At the r2SCAN+U+rVV10 and HSE06 level, C<sub>4</sub>H<sub>8</sub>MnN<sub>2</sub>O<sub>6</sub> (C2/c, monoclinic) shows an electronic permittivity of 2.42, an ionic permittivity of 2.27, a refractive index of 1.56, a birefringence of 0.200, a reflectance below the gap of 0.047 and an electronic polarisability of 15.6 Å³ per formula unit. At the HSE06 hybrid DFT level, BiHfO6Sb (P-31c, #163) shows an electronic permittivity of 4.48, a refractive index of 2.12, a birefringence of 0.064, a reflectance below the gap of 0.129 and an electronic polarisability of 16.0 Å³ per formula unit. At the HSE06 hybrid DFT level, La<sub>2</sub>O<sub>6</sub>SrZr (R3, rhombohedral) shows an electronic permittivity of 3.84, a refractive index of 1.96, a birefringence of 0.055, a reflectance below the gap of 0.105 and an electronic polarisability of 18.6 Å³ per formula unit. At the r2SCAN+U and HSE06 level, AsCrO<sub>6</sub>Sn (P4<sub>2</sub>nm, tetragonal) shows an electronic permittivity of 4.30, an ionic permittivity of 7.63, a refractive index of 2.07, a birefringence of 0.127, a reflectance below the gap of 0.122 and an electronic polarisability of 11.6 Å³ per formula unit. According to r2SCAN meta-GGA, V2O5 (P-1) has an electronic permittivity of 4.77, an ionic permittivity of 40.5, a refractive index of 2.18, a birefringence of 0.653, a reflectance below the gap of 0.138 and an electronic polarisability of 12.7 Å³ per formula unit. As measured, V2O5 (Pmmn) has an electronic permittivity of 4 and a refractive index of 2.42. At the r2SCAN meta-GGA level, zinc oxide (R3m, rhombohedral) shows an electronic permittivity of 4.44, an ionic permittivity of 4.74, a refractive index of 2.11, a birefringence of 0.007, a reflectance below the gap of 0.127 and an electronic polarisability of 3.01 Å³ per formula unit. In experiments on ZnO (P63mc), the electronic permittivity is 3.7 and the refractive index is 2.029 (at 589 nm). In experiments on ZnO (hexagonal, P63mc), the size of the birefringence is 0.016 (at 589 nm). At the r2SCAN+U and HSE06 level, CrO<sub>3</sub>Ti (P1, triclinic) shows an electronic permittivity of 5.96, an ionic permittivity of 8.36, a refractive index of 2.44, a birefringence of 0.146, a reflectance below the gap of 0.175 and an electronic polarisability of 7.62 Å³ per formula unit. At the r2SCAN meta-GGA level, AgFSeSn (P4/nmm, tetragonal) (remark: has imaginary modes) shows an electronic permittivity of 10.4, a refractive index of 3.22, a birefringence of 0.696, a reflectance below the gap of 0.277, an electronic polarisability of 14.1 Å³ per formula unit and a highest polar longitudinal frequency of 339 cm-1.